First-principles data

low-density a-InGaZnO4 model with ρ = 5.53 g·cm⁻³, O atom (of a hydroxyl; neighbours In at 2.10 Å (which has 6 O), In at 2.23 Å (4 O); H at 0.974 Å; 0.97 Å from the defect) at interstitial H (charge -1; as a hydroxyl; nearest metals In at 2.6 Å, In at 2.7 Å, In at 2.9 Å, Ga at 3.1 Å and In at 3.3 Å) | HSE06 on r2SCAN geometries (remark: such values missed their lab check; a learned potential made the glass; metals trap two of the electrons, and in HSE06 such forms are almost never as stable as charge +1; the sign means little, as η is near 1) | quadrupole coupling C_Q of ¹⁷O: 5.84 MHz | field-gradient asymmetry η: 0.97